DFT results

amorphous Ga-Zn oxide (Ga:Zn = 1:1), Zn atom (bonded to 4 O; 3.41 Å from the defect) at an O vacancy holding two H (charge +2; as one H on metal and a hydroxyl; the missing O was bonded to 2 Ga and 1 Zn; nearest metals Ga at 1.7 Å, Ga at 1.9 Å, Zn at 2.3 Å, Zn at 2.7 Å and Ga at 3.4 Å) / HSE06 on r2SCAN geometries (remark: such values missed their lab check; a learned potential made the glass) / ⁶⁷Zn quadrupole coupling constant (C_Q) -30.2 MHz
amorphous Ga-Zn oxide (Ga:Zn = 1:5), Zn atom (bonded to 5 O; 2.82 Å from the defect) at interstitial H (charge -1; as a hydroxyl; nearest metals Zn at 2.3 Å, Zn at 2.3 Å, Zn at 2.4 Å, Zn at 2.4 Å and Zn at 2.5 Å) / r2SCAN meta-GGA (remark: such values missed their lab check; a learned potential made the glass; it may ionize in a larger cell; metals trap two of the electrons, and in HSE06 such forms are almost never as stable as charge +1; includes a lasting rearrangement of the glass) / ⁶⁷Zn quadrupole coupling constant (C_Q) -12.7 MHz / EFG tensor asymmetry 0.70
amorphous In-Zn mixed oxide with a molar In-to-Zn ratio of 1:2, Zn atom (bonded to 4 O; 3.04 Å from the defect) at an O vacancy holding two H (charge 0; as two H on metals; the missing O was bonded to 2 In and 2 Zn; nearest metals In at 2.1 Å, Zn at 2.2 Å, Zn at 2.4 Å, In at 2.8 Å and Zn at 3.0 Å) / HSE06 on r2SCAN geometries (remark: such values missed their lab check; a learned potential made the glass; includes a lasting rearrangement of the glass; the sign means little, as η is near 1) / ⁶⁷Zn quadrupole coupling constant (C_Q) -16.7 MHz
amorphous In-Zn oxide (In:Zn = 1:5), Zn atom (bonded to 4 O; 2.10 Å from the defect) at an O vacancy holding one H (charge +1; as H on metal; the missing O was bonded to 4 Zn; nearest metals Zn at 1.9 Å, Zn at 2.0 Å, Zn at 2.1 Å, Zn at 2.1 Å and Zn at 3.5 Å) / HSE06 on r2SCAN geometries (remark: such values missed their lab check; a learned potential made the glass) / ⁶⁷Zn quadrupole coupling constant (C_Q) 19.9 MHz
amorphous Ga-Zn mixed oxide with a molar Ga-to-Zn ratio of 5:1, Zn atom (bonded to 4 O at 1.95 to 2.10 Å), pristine structure from quench run 7 / r2SCAN meta-GGA (remark: such values missed their lab check; a learned potential made the glass; the sign means little, as η is near 1) / ⁶⁷Zn quadrupole coupling constant (C_Q) 17.6 MHz / EFG tensor asymmetry 0.93
a-InGaZnO₄, Zn atom (bonded to 3 O; to 4 O without the defect; 1.70 Å from the defect) at an O vacancy with one H 3.5 Å away (charge -1; as H on metal; the missing O was bonded to 3 In and 1 Zn; the metals nearest to the vacant site are Zn at 1.5 Å, Zn at 1.7 Å, Zn at 1.8 Å, Zn at 2.4 Å and Zn at 3.2 Å) / r2SCAN meta-GGA (remark: such values missed their lab check; a learned potential made the glass; metals trap two of the electrons, and in HSE06 such forms are almost never as stable as charge +1; includes a lasting rearrangement of the glass) / ⁶⁷Zn quadrupole coupling constant (C_Q) 16.1 MHz / EFG tensor asymmetry 0.76
amorphous Ga-Zn mixed oxide with a molar Ga-to-Zn ratio of 2:1, Zn atom (with a share of the trapped electrons; neighbours O at 2.04, 2.05 and 2.07 Å; nearest metal Ga at 2.42 Å; 5.19 Å from the defect) at interstitial H (charge -1; as a hydroxyl; nearest metals Ga at 2.4 Å, Ga at 2.6 Å, Ga at 2.8 Å, Ga at 2.9 Å and Ga at 3.1 Å) / HSE06 on r2SCAN geometries (remark: such values missed their lab check; a learned potential made the glass; metals trap two of the electrons) / ⁶⁷Zn quadrupole coupling constant (C_Q) 15.9 MHz / EFG tensor asymmetry 0.78
amorphous In-Ga-Zn-O (In:Ga:Zn = 1:1:2), Zn atom (bonded to 4 O; 2.59 Å from the defect) at interstitial H (charge -1; as H on metal; nearest metals Zn at 1.7 Å, Ga at 1.7 Å, Zn at 2.6 Å, Ga at 3.2 Å and In at 3.3 Å) / LAK on r2SCAN geometries (remark: such values missed their lab check; a learned potential made the glass; usually not the lowest form at this charge; includes a lasting rearrangement of the glass) / ⁶⁷Zn quadrupole coupling constant (C_Q) 23.6 MHz